Calculated properties

Crystal & measured & Functional & Mass density [g/cm3] & Energy above the convex hull of competing phases [meV atom⁻¹] & Cohesive energy Ec [eV/atom] & Density of states at the Fermi energy [per eV per atom] \\
\hline
NaCl-type ThSe & density = 10.16 g/cm³ (NaCl type, X-ray density, X-ray diffraction) & r²SCAN+rVV10 & 9.95 & -68 & 6.27 & 0.71 \\